Computed values

1. Rh2TiSi (space group No. 139): RPA@PBEsol (remark: doubtful: it includes the strain energy of another functional's geometry) E_f -0.88 eV atom⁻¹
2. AlGaS2Te (space group Imm2), 1 + 1 superlattice: r²SCAN (remark: doubtful: two programs disagree under PBEsol) directionally averaged hole effective mass (harmonic mean) 1.682 mₑ
3. InHfN2 (space group No. 129), 2/2 SL: r²SCAN E_f -0.82 eV atom⁻¹
4. SnAsSe3, two-dimensional crystal: BEEF-vdW E_f -0.16 eV atom⁻¹
5. Sr3Pb3N2Bi2 (space group No. 187), 1/1 SL: r²SCAN mean atomic volume 27.9 Å³ per atom
6. CoMnSi (space group No. 62): optPBE-vdW magnetization M 1.05 μB/atom
7. Al2IrCo (space group No. 123), 2/2 SL: HSE calculated Eg 0.00 eV
8. A15 SnV3: r²SCAN mean density of states in a window of roughly ±0.4 eV centred on EF 1.268 states/eV per atom